First-principles data

Task: estimate the rev-vdW-DF2 result for trigonal WReSe₂Te₂ in #156.
Answer: crystal density 9.571 g/cc, ⟨d_NN⟩ 2.603 Å, unit-cell parameter a 3.414 Å, cell length c 13.46 Å and average distance from the Re site to its 6 nearest neighbors 2.628 Å

Task: estimate the r2SCAN meta-GGA result for tetragonal La₂AgZnSb₄ in #115 (biaxially strained by -3% in the (001) plane, cell otherwise fixed).
Answer: mean density of states in a window of roughly ±0.2 eV centred on E_F 0.190 states/eV per atom, strain energy per atom 25.49 meV atom⁻¹ and average in-plane stress (tensile positive) -5.459 GPa